Computed values

IrPdSi (Pnma) by DFT (r2SCAN) => number of electrons in occupied 5d states per Ir atom 8.2, Ir 5d-band center vs. EF (occupied states) -3.37 eV, number of electrons in occupied 4d states per Pd atom 9.3, Pd 4d-band center vs. EF (occupied states) -3.32 eV, number of electrons in occupied 3p states per Si atom 2.7, Si 3p-band center vs. EF (occupied states) -4.91 eV